Computed values

formula	symmetry	case	functional	net spin on all the Mg atoms [electrons]	net spin on all the O atoms [electrons]	net spin on all the Pt atoms [electrons]
MgO	Fm-3m	Pt on Mg's site, charge -1, spin 1/2, about D4h symmetry	PBEsol on HSE06 geometries	0.01	0.30	0.69